SnCdS₂ (space group P4/mmm) was studied in PBEsol, where its N(E) within ~0.2 eV of EF equals 0.178 states/eV per atom, its Fermi-surface average of vF equals 7.411 10⁵ m/s, its GH equals 30.90 GPa, its polycrystalline Young's modulus (Hill) equals 80.85 GPa, its second-order elastic constant C11 equals 108.4 GPa and its second-order elastic constant C12 equals 69.99 GPa.

Within r2SCAN, TiNbN₂ (space group P6̄m2) is found to have a N(E) within ~0.2 eV of EF of 0.589 states/eV per atom and a Fermi-surface average of vF of 2.432 10⁵ m/s.

Within PBE+U, RbGeVO₄ (space group Pna2₁) is found to have a lattice parameter a of 9.053 Å, a unit cell dimension b of 9.721 Å and a lattice parameter c of 5.755 Å.

NaKCoF4 (space group I4mm) was studied in PBEsol, where its average volume per atom equals 14 A^3/atom.

Within r2SCAN, InSb (indium monoantimonide) (space group C2/m) is found to have a N(E) within ~0.2 eV of EF of 0.496 states/eV per atom and a Fermi-surface average of vF of 12.00 10⁵ m/s.

Experimentally, Ge (4-coordinated, Fd-3m) has a bulk modulus of 75 GPa. Within PBEsol, 4H-Ge (space group P63/mmc) is found to have a bulk modulus B0 of 65 GPa.

ordered Cd₀.₂₅Hg₀.₂₅Zn₀.₅S (space group P3m1) (at a pressure of 2 GPa) was studied in r2SCAN+D3(BJ), where its computed direct band gap equals 1.162 eV.

ZrSnS4 (space group P-3m1) was studied in PBE+D3(BJ), where its average volume per atom equals 22 A^3/atom.

ordered LuTa₀.₅Nb₀.₅O₄ (space group C2) was studied in PBEsol, where its average volume per atom equals 12 A^3/atom.

half-Heusler MgCuBi (space group F-43m) (+1.5% biaxial strain in the (110) plane) was studied in PBEsol, where its lowest optical-branch frequency at the BZ center (negative for an imaginary mode) equals 133.3 cm⁻¹.

When PbTiO3 (P4mm) is measured, the formation enthalpy is -1195 kJ/mol (298 K). Within rev-vdW-DF2, cubic lead(II) titanate (space group Pm3̄m) is found to have an E_form of -2.5 eV atom⁻¹.

Within PBEsol, Cs₂TiF₆ (cesium hexafluorotitanate(IV)) (space group P3̄m1) (biaxially strained by +1.5% in the (0001) plane, cell otherwise fixed) is found to have a static k value of 10.